Calculated properties

crystal  symmetry  functional  E_form [eV per atom]
Cu2MgMnS4  I-42m  r2SCAN  -0.79
Sr5Ca3Mn7FeO24  Cm, no. 8  r2SCAN+U  -2.47
NaTl3V2Cl9  C2/m, no. 12  r2SCAN+U+rVV10  -1.46
Y2Sc3Ga4  P21/c, no. 14  r2SCAN  -0.72
CuInSb2Se5  Cmc21, no. 36  r2SCAN+rVV10  -0.34
V(PO4)F  C2/c  r2SCAN+U  -2.58
Fe3TiV2(PO4)6  P1  r2SCAN+U  -2.42
La2YMgCo  P4/mmm, no. 123  r2SCAN  -0.02
C20H18CdN8O10  P-1, no. 2  r2SCAN+rVV10  -0.33
KNbV2O8  Pnma, no. 62  r2SCAN  -2.65
ScHf2Rh3  P4/mmm, no. 123  r2SCAN  -0.95
PmMnO3  Pnma  r2SCAN+U  -2.99
Sr3Ta2MoO9  P-3m1, no. 164  r2SCAN+U  -3.12
Ba3HoRu2O9  P63/mmc  r2SCAN  -2.54
CaCo(SeO4)2  R-3, no. 148  r2SCAN+U  -1.37
Sc3Ag2Sn  Cmmm  r2SCAN  -0.40
YZr3Ir2  Pmc21  r2SCAN  -0.78
FeGeO3  C2/c, no. 15  r2SCAN+U  -1.74
Sr12Au6Sn  Im-3, no. 204  r2SCAN  -0.61
Gd2O2(SeO4)  I-42m, no. 121  r2SCAN  -2.44
La2NiCuBi4  P-4m2, no. 115  r2SCAN+rVV10  -0.64
C5H13N3O5  P21, no. 4  r2SCAN+rVV10  -0.46
YScMg4  F-43m, no. 216  r2SCAN  -0.05
Ca2LaAu  Cmcm, no. 63  r2SCAN  -0.44
AgZn8  C2/m, no. 12  r2SCAN  -0.01
HfMnZn4  F-43m, no. 216  r2SCAN  -0.15
LaHfZn17  R3m, no. 160  r2SCAN  -0.20
Y7Al  Fm-3m, no. 225  r2SCAN  0.01
MgMnUO6  P42nm, no. 102  r2SCAN+U  -2.70
RaAu2O4  I41/a, no. 88  r2SCAN  -1.16
CaLaPdAu  Amm2  r2SCAN  -0.85
KBaAmO4  I4mm  r2SCAN  -2.63